First-principles data

Compound; Symmetry; Method; Remark; Energy relative to the composition-weighted average of BaSrTi2O6 and BaSrHf2O6 in their P4/mmm forms [meV atom⁻¹]
BaSrHfTiO6; Pmmm; DFT-r2SCAN; doubtful: the cell and its end members may not have kept one structure; 11.65